crystal & symmetry & case & functional & remark & result \\
\hline
BaRh$_{2}$Zn & R$\bar{3}$m, rhombohedral & - & r2SCAN+SOC & - & DOS within ~0.2 eV of E$_{F}$ 0.600 states/eV per atom; ⟨v$_{F}$⟩ 2.437 10⁵ m/s \\
SiGeS$_{2}$Se$_{2}$ & P2$_{1}$, monoclinic & - & LDA & doubtful: it includes the strain energy of another functional's geometry & E$_{form}$ -0.40 eV/atom \\
Pb$_{2}$Sn$_{4}$S$_{3}$Se$_{3}$(10$\bar{1}$0) & P$\bar{3}$m1, trigonal & d$_{slab}$ = 3.6 Å & HSE06 & - & calculated min. direct gap 1.147 eV \\
Cu3Au5 & Amm2 & - & EAM (force field) & - & atomic volume 14.6 Å^3/atom \\
CaInBr$_{3}$(110) & Cmcm, orthorhombic & d$_{slab}$ = 8.0 Å & HSE06 & - & surface energy per unit area 0.19 J/m² \\
MgZnSe2 & Pna21 & (010) surface, 8.2 Å film & optB88-vdW & doubtful: it includes the strain energy of another functional's geometry & surface energy per unit area 0.53 J/m² \\
Zr$_{5}$Fe$_{4}$Co(110) & P4/mmm, tetragonal & d$_{slab}$ = 8.9 Å & HSE06 & - & calculated energy gap 0.00 eV \\
PtAuSn4 & P4/mmm & (101) surface, 7.6 Å film & N12 & doubtful: it includes the strain energy of another functional's geometry & surface energy per unit area 0.42 J/m² \\
NiAg2Cu4 & R3m & - & EAM (force field) & - & lowest Γ-point phonon frequency excluding acoustic modes (imaginary reported as negative) 37.41 cm⁻¹ \\
TiNi5Si & P4/mmm & Fe substituting for Ni (12-fold site), 1 in 20 & LDA & doubtful: it includes the strain energy of another functional's geometry & substitution energy E$_{sub}$ 0.57 eV \\
ScRu$_{6}$P$_{4}$ & P$\bar{6}$m2, hexagonal & neutral hydrogen interstitial defect, pure-element reservoirs, 33-atom supercell & r2SCAN-L & doubtful: it includes the strain energy of another functional's geometry & formation energy 0.43 eV \\
TiSn$_{4}$S$_{5}$Se$_{5}$ & - & two-dimensional crystal & HSE06 & - & CBM depth below vacuum 5.45 eV \\
V$_{2}$CS & R$\bar{3}$m, rhombohedral & - & PBEsol & - & E$_{form}$ -0.79 eV/atom \\
AgZn4 & Immm & - & PET-OMat-S (machine-learned potential) & - & Hill shear modulus 18.78 GPa; modulus of elasticity (Hill average) 51.88 GPa; Poisson's ratio (Voigt–Reuss–Hill average) 0.381; longitudinal sound speed in the polycrystalline material 3.528 km/s; aggregate shear-wave velocity V$_{S}$ 1.545 km/s; Θ$_{D}$ (elastic) 207.9 K \\
Cr$_{2}$WMoC$_{4}$ & Pmm2, orthorhombic & - & HSEsol & - & DOS within ~0.4 eV of E$_{F}$ 0.190 states/eV per atom \\
Ru$_{2}$NiAl$_{2}$(110) & I4mm, tetragonal & d$_{slab}$ = 4.2 Å & MVS & - & electron work function 4.77 eV \\
Co$_{2}$AgAl & P$\bar{6}$m2, hexagonal & - & PET-OMat-S (machine-learned potential) & - & E$_{form}$ 0.09 eV/atom \\
Hf5Sb3 & Fmmm & neutral Hf interstitial, 32-atom cell & PBEsol & - & DOS within ~0.4 eV of E$_{F}$ 0.573 states/eV per atom \\
Hf$_{3}$Zr$_{3}$TaN$_{8}$ & R$\bar{3}$m, rhombohedral & neutral nitrogen vacancy (5-fold site), 30-atom simulation cell & r2SCAN & - & DOS within ~0.4 eV of E$_{F}$ 0.275 states/eV per atom \\
Ta$_{6}$RhPt$_{5}$(001) & Immm, orthorhombic & d$_{slab}$ = 5.9 Å & HISS & - & calculated energy gap 0.00 eV \\
La$_{5}$InTe$_{4}$ & I4/m, tetragonal & neutral tellurium vacancy, 30-atom simulation cell & r2SCAN+D4 & - & DOS within ~0.4 eV of E$_{F}$ 0.556 states/eV per atom \\
Zr$_{4}$Ni$_{7}$PdSb$_{4}$ & P$\bar{6}$m2, hexagonal & dopants on nearby sites & HSE06 & - & DOS within ~0.4 eV of E$_{F}$ 0.440 states/eV per atom \\
TaIr$_{4}$Al$_{5}$ & P4/mmm, tetragonal & - & PET-OMat-S (machine-learned potential) & - & elastic tensor component C$_{44}$ 124.1 GPa; Poisson's ratio (Voigt–Reuss–Hill average) 0.281; longitudinal sound speed in the polycrystalline material 5.272 km/s; aggregate shear-wave velocity V$_{S}$ 2.912 km/s; Θ$_{D}$ (elastic) 397.8 K \\
SrIrSi & P2$_{1}$3, cubic & substitutional germanium on the silicon site, 1 of 8 replaced & LDA & doubtful: it includes the strain energy of another functional's geometry & substitution energy E$_{sub}$ 0.38 eV \\
Mg$_{2}$MnI$_{6}$ & P$\bar{3}$1m, trigonal & - & HISS & - & calculated energy gap 4.40 eV \\
SrMg$_{3}$Cu & P2$_{1}$/m, monoclinic & neutral strontium vacancy, pure-element reservoirs, 60-atom supercell & PET-OMat-S (machine-learned potential) & - & formation energy 1.78 eV \\
CuSbS$_{2}$ & P$\bar{1}$, triclinic & substitutional cobalt on the copper site (2-fold site), 1 of 8 replaced & r2SCAN & - & cell length a 4.910 Å; b-axis length 6.407 Å; c 12.14 Å; avg. dopant–NN distance (2 neighbors) 2.238 Å; volume change per atom -3.269 % \\
BiSeO & I4/mmm, tetragonal & substitutional sulfur on the selenium site, 1 of 10 replaced & r2SCAN & - & cell length a 3.988 Å; c 15.46 Å; avg. dopant–NN distance 2.226 Å; volume change per atom -0.815 % \\
SrCaHgAs$_{2}$(010) & Cmc2$_{1}$, orthorhombic & d$_{slab}$ = 17.0 Å & PBEsol+D3 & - & calculated energy gap 0.38 eV \\
TaSiP & - & (100) slab, thickness: approx. 8 Å, indexing: ordered cell & mBEEF & - & electron work function 4.84 eV \\
ScAuIn(10$\bar{1}$0) & P6$_{3}$/mmc, hexagonal & d$_{slab}$ = 16.5 Å & PBEsol & - & surface energy per unit area 1.42 J/m² \\
Sc$_{5}$Bi$_{4}$Se & - & (001) slab, thickness: approx. 15 Å, indexing: ordered cell & LDA & - & electron work function 3.99 eV \\